DFT results

orthorhombic Li3CaCuN2 (Imma, #74) | DFT (r2SCAN) | shear modulus: 43 GPa | modulus of elasticity in tension: 107 GPa
olivine-type cadmium orthogermanate | r2SCAN+rVV10 | shear modulus: 39 GPa | modulus of elasticity in tension: 105 GPa
Ca3MgTe4 (R-3m) | DFT (r2SCAN) | shear modulus: 26 GPa | modulus of elasticity in tension: 65 GPa
MgGa2GeN4 (I-42m) | r2SCAN+rVV10 | shear modulus: 100 GPa | modulus of elasticity in tension: 254 GPa
Rh2O3(II)-type indium oxide | r2SCAN+rVV10 | shear modulus: 76 GPa | modulus of elasticity in tension: 201 GPa [lab value: In2O3 (phase not stated): Young's modulus = 160.03 GPa (film, 298 K, crystallised by plasma bombardment at -800 V bias, on glass, 30 nm indentation depth, nanoindentation)]
orthorhombic TlPbSe2 (Pmmn, #59) | r2SCAN+rVV10 | shear modulus: 17 GPa | modulus of elasticity in tension: 45 GPa
orthorhombic ScMn2BC (Cmcm, #63) | DFT (r2SCAN) | shear modulus: 110 GPa | modulus of elasticity in tension: 272 GPa
hexagonal V2GaN (P63/mmc, #194) | DFT-PBEsol | shear modulus: 113 GPa | modulus of elasticity in tension: 283 GPa